Computed values

Crystal & Space group & Theory & Result \\
\hline
NbAu$_{4}$Zn & P4/mmm, tetragonal & r2SCAN & real permittivity ε′ at 633 nm -7.8; ε$_{2}$ at 633 nm 12 \\
KLiTeI$_{6}$ & P312, trigonal & r2SCAN+rVV10 & mean atomic volume 41.1 Å³ per atom \\
HfZr$_{2}$NiRu$_{2}$Al$_{3}$ & Amm2, orthorhombic & r2SCAN & L* (CIELAB colour) 79; a* coordinate in CIELAB color space -1; CIE 1976 b* coordinate 1; CIELAB chroma 1 \\
C3H5NO3 & P21/c & HSE06 & calculated smallest valence-to-conduction band separation at the same k-point 6.34 eV; calculated E$_{gap}$ with SO coupling 6.31 eV \\
TlCdGaF$_{6}$ & Imma, orthorhombic & r2SCAN & electron effective mass m* 1.00 mₑ \\
Cs$_{2}$MnTe$_{2}$ & Ibam, orthorhombic & r2SCAN+rVV10 & D$_{calc}$ 4.47 g/cm³ \\
CaLaGa$_{3}$O$_{7}$ & Cmm2, orthorhombic & r2SCAN & zz component of the Ca electric-field-gradient tensor in its principal axis system -3.73 ×10²¹ V/m²; Ca quadrupolar asymmetry parameter η$_{Q}$ 0.14; absolute value of the nuclear quadrupole coupling constant of calcium 3.68 MHz; highest pure quadrupole resonance frequency of calcium 0.788 MHz; zz component of the La electric-field-gradient tensor in its principal axis system -20.0 ×10²¹ V/m²; La quadrupolar asymmetry parameter η$_{Q}$ 0.15 \\
Ag$_{6}$PdF$_{8}$ & P$\bar{3}$1m, trigonal & r2SCAN & bulk modulus 60 GPa \\
LaAuZn$_{2}$Al & Imm2, orthorhombic & r2SCAN & zz component of the La electric-field-gradient tensor in its principal axis system 8.29 ×10²¹ V/m²; La quadrupolar asymmetry parameter η$_{Q}$ 0.17; absolute value of the nuclear quadrupole coupling constant of lanthanum 41.3 MHz; highest pure quadrupole resonance frequency of lanthanum 8.82 MHz; zz component of the Al electric-field-gradient tensor in its principal axis system -1.38 ×10²¹ V/m²; Al quadrupolar asymmetry parameter η$_{Q}$ 0.46 \\
NaCd$_{2}$ScCl$_{8}$ & P2/m, monoclinic & r2SCAN+rVV10 & average QTAIM atomic volume of Na 8.7 Å3; average QTAIM atomic volume of Cd 16.0 Å3; average QTAIM atomic volume of Sc 9.7 Å3; average QTAIM atomic volume of Cl 29.8 Å3 \\
YSc$_{2}$O$_{4}$ & Cmcm, orthorhombic & r2SCAN & average QTAIM atomic volume of Y 12.4 Å3; average QTAIM atomic volume of Sc 8.9 Å3; average QTAIM atomic volume of O 13.2 Å3 \\
LaSi$_{3}$ & P6$_{3}$/mmc, hexagonal & r2SCAN & shortest Si–Si bond length 2.49 Å; minimum La–Si interatomic distance 3.18 Å \\